crystal	case	method	remark	intensity-weighted band center in the harmonic approximation [cm⁻¹]
α-cristobalite SiO₂(101) surface with 4.9 single silanol groups per nm²	band of the antisymmetric deformation of CH3 bonded to C (8 modes per cell) at the reacting site after the step O-SiMe3* + [AlMe2(OiPr)]2 → O-Al2Me3(OiPr)2* + SiMe4 (earlier: SiMe3(NMe2) binds at O-H and loses NMe2 as HNMe2), A_cell = 1.6 nm²	rev-vdW-DF2	such values missed their lab check in r2SCAN+rVV10; the product may have lower forms	1445